Computed values

We ran r2SCAN+SOC on Nb on the Ti site (Nb(Ti)) in Ti2AlC MAX phase [P63/mmc] (1 out of 16) and found that its average DOS within approximately ±0.4 eV of the Fermi level is 0.369 states/eV per atom.

When a neutral Mn vacancy in MnAgAl2 [P4/mmm] (32-atom cell) is calculated with DFT (r2SCAN), the average DOS within approximately ±0.4 eV of the Fermi level is 0.332 states/eV per atom, the spin polarisation near the Fermi level is -9.27 %, the net magnetic moment of the simulation cell (spin only) is 19.58 μ_B and the largest on-site spin moment is 3.085 μ_B.